DFT results

We ran r²SCAN on VPt4 (space group I4/m) and found that its volume is 15 Å³/atom.
We ran r²SCAN on rock-salt ZrN (space group Fm-3m) and found that its computed band gap is 0.0 eV. Experiment gives ZrN (Fm-3m) a band gap of 0 eV (NaCl type, a metal, no gap).
We ran AM05 on MoNi3Pd4 (space group P-4m2) (remark: doubtful: it includes the strain energy of another functional's geometry) and found that its formation energy is 0.0 eV/atom.
We ran HSE06 on Nb3S (space group Pm-3n) and found that its computed band gap is 0.0 eV.
We ran PBEsol on W2IrPt (space group P2/m) (4 + 4 superlattice) and found that its formation energy is -0.3 eV/atom.
When Mg3Cd3S2Te4 (space group Cm) is calculated with PBEsol, the mean electron effective mass is 0.12 m_e.
We ran LDA on MnCo2Al4 (space group P4/mmm) (remark: not the ground state; doubtful: it includes the strain energy of another functional's geometry) and found that its formation energy is -0.4 eV/atom.
We ran PET-OMAD-S (machine-learned potential) on ZrTiGe4 (space group P2/c) (2 + 2 superlattice) and found that its volume is 17 Å³/atom.
We ran BLYP on PtRhIn4 (space group Pmmn) (2 + 2 superlattice) (remark: doubtful: it includes the strain energy of another functional's geometry) and found that its formation energy is -0.3 eV/atom.
We ran RPA@r²SCAN on PtAg3 (space group Pm-3m) and found that its formation energy is 0.0 eV/atom.
When Mn2Cu5Ni5 (space group Pmc21) (2 + 2 superlattice) is calculated with HSE06, the density of states within about 0.4 eV of the Fermi level is 0.258 states/eV per atom, the spin polarisation near the Fermi level is -6.99 % and the largest spin moment on one atom is 4.079 μB.
We ran SCAN on PdSn4 (space group Ccce) and found that its density of states within about 0.4 eV of the Fermi level is 0.362 states/eV per atom.
When HfScGa4 (space group Pmmm) (1 + 1 superlattice) is calculated with r²SCAN, the formation energy is -0.5 eV/atom.
We ran PET-OMAD-S (machine-learned potential) on Y3Ru2Cd (space group P4/mmm) and found that its formation energy is -0.4 eV/atom.
When RuPS (space group P21/c) is calculated with HSE06, the volume is 15 Å³/atom.
We ran HSE06 on RbAlAs (space group C2/m) and found that its mean distance from As to its 3 nearest neighbours is 2.551 Å.
When Nb6TeS (space group F4132) (2 + 2 superlattice) is calculated with PET-OMAD-S (machine-learned potential), the formation energy is -0.2 eV/atom.
When TaSbRh6 (space group P4/mmm) (2 + 2 superlattice) is calculated with HSE06, the density of states within about 0.4 eV of the Fermi level is 0.369 states/eV per atom.
When Hf2CoPt (space group P21/m) is calculated with MACE-MPA-0 (machine-learned potential), the formation energy is -0.8 eV/atom.
We ran SevenNet-l3i5 (machine-learned potential) on Ti2TaMoGeSi (space group P4mm) (1 + 1 superlattice) and found that its volume is 16 Å³/atom.
When beta-mercury(II) sulfide is calculated with r²SCAN, the longitudinal speed of sound in a polycrystal is 3.247 km/s, the transverse speed of sound in a polycrystal is 1.409 km/s and the elastic Debye temperature is 159.6 K. Measurements on HgS (cinnabar, P3121) find a longitudinal speed of sound of 2.4 km/s and a transverse speed of sound of 1.27 km/s. Measurements on HgS (phase not stated) find a Debye temperature of 152 K (calorimetric, extrapolated to 0 K).
We ran PBEsol on BaCaCuZn4Ge3 (space group P-4m2) (2 + 2 superlattice) and found that its formation energy is -0.3 eV/atom.
When AgAlGaS3Br (space group Cm) (1 + 1 superlattice) is calculated with PBEsol, the mean electron effective mass is 0.22 m_e.
When Cs2NiRhS4 (space group P2/m) (3 + 3 superlattice) is calculated with r²SCAN, the density is 5.179 g/cm³, the mean distance to the nearest neighbour is 2.637 Å, the lattice constant a is 6.403 Å, the lattice constant b is 11.16 Å, the lattice constant c is 7.766 Å and the β of the conventional cell is 105.6 °.